Calculated properties

Calculations on C8H10N14O4 (space group P-1) with r²SCAN+rVV10 yield a mean net atomic charge of C from Bader analysis of 0.89 e, a mean net atomic charge of H from Bader analysis of 0.37 e, a mean net atomic charge of O from Bader analysis of -0.49 e and a mean net atomic charge of N from Bader analysis of -0.63 e.
Calculations on Sr2In3Al (space group Cm) with r2SCAN yield an elastic constant C46 of 2.1 GPa.